Computed values

Formula, Space group, System, Method, Remark, Result, observed
TiO2, P42/nmc, in the unit cell of HfO2, GLLB-SC, -, harmonic average of the effective mass of holes over crystal directions 1.646 m_0, "unstrained TiO2 (anatase, I41/amd): hole mass = 0.8 m_e"
TiTlCsF6, P3m1, -3% uniaxial strain parallel to [11-20], PBE, doubtful, harmonic average of the effective mass of holes over crystal directions 2.594 m_0, -
Zr2SrBaO6, Amm2, under +3.38% shear between [100] and [010], PBE, doubtful, harmonic average of the effective mass of holes over crystal directions 1.339 m_0, -
TaAgO3, R-3c, "uniaxial strain ∥ [0001]: +1.5%, transverse dimensions constant", LDA, -, harmonic average of the effective mass of holes over crystal directions 1.611 m_0; E(ε) − E(0) 2.307 meV atom⁻¹; stress along the uniaxial loading direction (positive for tension) 4.257 GPa, -
Fe3ScO6, R3, -, PBE, -, harmonic average of the effective mass of holes over crystal directions 1.479 m_0; maximum atom-resolved spin moment 3.790 μB, -
2H-YCuO2, P63/mmc, at 3 GPa, LDA, doubtful, harmonic average of the effective mass of holes over crystal directions 1.886 m_0, -
Al2GaInSb4, Pm, -, PBE+D4, doubtful: the gap is so narrow that the bands may be inverted, harmonic average of the effective mass of holes over crystal directions 0.087 m_0, -
SnTiSr2O6, P4/mmm, -, PBE, doubtful, harmonic average of the effective mass of holes over crystal directions 1.143 m_0, -
wurtzite MgO, -, -, WC, -, harmonic average of the effective mass of holes over crystal directions 0.965 m_0, -
Ti2ZrO6, Immm, -, mBJ, doubtful, harmonic average of the effective mass of holes over crystal directions 0.663 m_0, -
ZrSc2PbO6, R32, under 12 GPa, PBEsol, -, harmonic average of the effective mass of holes over crystal directions 1.985 m_0, -
GeSiO4, Cmmm, -, PBEsol, -, harmonic average of the effective mass of holes over crystal directions 1.258 m_0, -
CdSnO2, P4mm, -, rVV10, -, harmonic average of the effective mass of holes over crystal directions 0.913 m_0, -
In4Se3S, P3m1, -, PBE+D3(BJ), -, harmonic average of the effective mass of holes over crystal directions 0.142 m_0; modulus of rigidity (Hill average) 15.27 GPa; Hill-averaged Young's modulus 38.66 GPa; C11 65.20 GPa; C12 22.78 GPa, -
AuLa4LiO8, Cmmm, "uniaxial strain ∥ [001]: +4.5%, transverse dimensions constant", PBE, -, harmonic average of the effective mass of holes over crystal directions 3.638 m_0, -
CsCl-type TlBr, Pm-3m, -, PBEsol, -, harmonic average of the effective mass of holes over crystal directions 0.301 m_0; modulus of rigidity (Hill average) 11.18 GPa; Hill-averaged Young's modulus 29.53 GPa; C11 43.87 GPa; C12 19.26 GPa, "hole mass = 0.7 m_e (cubic, polaron), shear modulus = 8.9 GPa, Young's modulus = 23 GPa, C11 = 37.6 GPa (cubic, single crystal, 298 K), C12 = 14.8 GPa (single crystal, 293 K, ultrasonic)"
Au2PbO4, I41/a, -, PBE, -, harmonic average of the effective mass of holes over crystal directions 1.994 m_0, -
SrCaHf2O6, Fm-3m, -, r2SCAN, doubtful, harmonic average of the effective mass of holes over crystal directions 1.305 m_0, -
Hf2Si3C5, P3m1, -, PBEsol, doubtful, harmonic average of the effective mass of holes over crystal directions 1.478 m_0, -
TiSi3O8, R3m, under +3.38% shear between [0001] and [1-100], PBE, -, harmonic average of the effective mass of holes over crystal directions 1.456 m_0, -
AlGaO3, R3c, +1% uniaxial strain along [0001], GLLB-SC, -, harmonic average of the effective mass of holes over crystal directions 1.642 m_0, -
GeSi3O8, P3, under 1.5 GPa, r2SCAN, -, harmonic average of the effective mass of holes over crystal directions 1.915 m_0, -
ZnCdMg2O4, P4/mmm, under 6 GPa, PBEsol, doubtful: the gap is so narrow that the bands may be inverted, harmonic average of the effective mass of holes over crystal directions 0.634 m_0, -
SnZn2GeO6, R3, "uniaxial strain ∥ [0001]: +3%, transverse dimensions constant", PBEsol+D3(BJ), doubtful, harmonic average of the effective mass of holes over crystal directions 2.335 m_0, -
TiLi2O3, C2/c, -, PBE, doubtful, harmonic average of the effective mass of holes over crystal directions 1.131 m_0, -
CaH2O2, -, two-dimensional crystal, PBEsol, -, harmonic average of the effective mass of holes over crystal directions 1.252 m_0, -
alpha-PbCsI3, Pm-3m, -, MS2, -, harmonic average of the effective mass of holes over crystal directions 0.124 m_0, -
ScBN2, R3m, -, PBE, -, harmonic average of the effective mass of holes over crystal directions 2.655 m_0, -
AlScN2, P3m1, -, r2SCAN, doubtful, harmonic average of the effective mass of holes over crystal directions 7.609 m_0, -
AlB3N4, Imm2, under 4 GPa, r2SCAN, doubtful, harmonic average of the effective mass of holes over crystal directions 1.130 m_0, -
Ge2PtS3Se3, -, two-dimensional crystal, PBE, -, harmonic average of the effective mass of holes over crystal directions 0.349 m_0, -
TiZrHf2Ba4O12, I4mm, -1.5% uniaxial strain parallel to [100], PBEsol, doubtful, harmonic average of the effective mass of holes over crystal directions 1.245 m_0, -